First-principles data

GeSiCSn(112̄0) surface (space group #156), 3.7 Å thick by RPBE → electron affinity χ 3.90 eV
Al2CO (space group P-6m2), (11-20) surface, 5.1 Å film by HSE06@PBE → calculated min. direct gap 3.464 eV
bcc molybdenum(110) surface, 15.4 Å thick by PBEsol → electronic DOS in a window of about ±0.2 eV centered on the Fermi energy 0.766 states/eV per atom
HfTa3WC5 (space group Cm) by LAK → electronic DOS in a window of about ±0.4 eV centered on the Fermi energy 0.300 states/eV per atom
zinc-blende ZnTe(110) surface, 10.7 Å thick by PET-OMAD-S (machine-learned potential) → surface energy 0.32 J/m^2; vs lab value: surface energy = 0.56 J/m² ((110) face, fracture energy, fracture experiments)
NbTiSr₂O₆ (space group #123) by r2SCAN+D3(BJ)-ATM → electronic DOS in a window of about ±0.4 eV centered on the Fermi energy 0.200 states/eV per atom
RuRhAl2 (space group P4/mmm), (110) surface, 6.3 Å film by PBEsol → surface energy 2.46 J/m^2
Re3Ir (space group I4/mmm), (100) surface, 3.9 Å film by PBE → WF 4.84 eV